First-principles data

## zirconium diffusion along the CSL heterointerface of Mo(110) and Ti-terminated TiN(111), 14:13 heterointerface supercell, azimuthal angle 0.8°, misfit strain of 0.2% and -2.7% accommodated in TiN
PBEsol results
remark: the same calculation in r2SCAN missed its lab check; an idealized interface
Arrhenius activation energy for diffusion along [1̄11], including any point-defect formation term: 4.19 eV
Arrhenius activation energy for diffusion along [11̄2], including any point-defect formation term: 4.19 eV
activation energy difference relative to bulk diffusion, along the easiest direction: 0.01 eV
ΔQ + E_seg for the direction of lowest activation energy, with ΔQ = Qgb − Q_bulk: 0.13 eV

## the aqueous oxidation of the Si-C bond of Si(OH)F2-CH3 (a cluster model of a low-k organosilicate) by peracetic acid, 3 further explicit waters, etchant at 1 mol/L, multistep oxidation
LC-ωPBE-D3(BJ)/SMD//B3LYP-D4 results
remark: this method missed its lab check
Gibbs free energy of association of the separated reactants into the reactant complex at 25 °C: 22.5 kJ/mol
Gibbs energy of the first transition state relative to the separated reactants (2 Si-O bonds form and 3 H transfers, 25 °C): 96.2 kJ/mol
Gibbs free energy of the intermediate (adduct) relative to the separated reactants at 25 °C: 54.0 kJ/mol
Gibbs energy of the second transition state relative to the separated reactants (C-O forms, Si-C breaks and O-O breaks, 25 °C): 156.6 kJ/mol
G(product complex) − G(separated reactants) at 25 °C: -315.3 kJ/mol